First-principles data

We ran r²SCAN+rVV10 on triclinic BiCdSb in P1, #1 and found that its electronic density of states N(EF) with SO coupling is 0.41 per eV per atom.
When tetragonal Ba₂Pt₅Si in I4mm, #107 is calculated with DFT-r2SCAN, the electronic density of states N(EF) with SO coupling is 0.35 per eV per atom.
We ran DFT-r2SCAN on CoPt5Zn4 in P4/mmm and found that its electronic density of states N(EF) with SO coupling is 0.32 per eV per atom and its atomization energy per atom with SOC is 4.12 eV/atom.
We ran DFT-r2SCAN on Y3IrZn3 in C2/m and found that its electronic density of states N(EF) with SO coupling is 0.76 per eV per atom and its atomization energy per atom with SOC is 3.81 eV/atom.
We ran DFT-r2SCAN on monoclinic Ba₄Cu₁₁S₂Te₈ in Pm, #6 and found that its electronic density of states N(EF) with SO coupling is 0.19 per eV per atom.
We ran DFT-r2SCAN on tetragonal AgGe₃Pt₄Y₂ in P-4m2, #115 and found that its electronic density of states N(EF) with SO coupling is 0.65 per eV per atom.
We ran DFT-r2SCAN on tetragonal Ni₂Sb₂ScZr in I-42d, #122 and found that its electronic density of states N(EF) with SO coupling is 0.40 per eV per atom.
We ran DFT-r2SCAN on orthorhombic Rh₄Sn₄Y₃ in Immm, #71 and found that its electronic density of states N(EF) with SO coupling is 0.52 per eV per atom.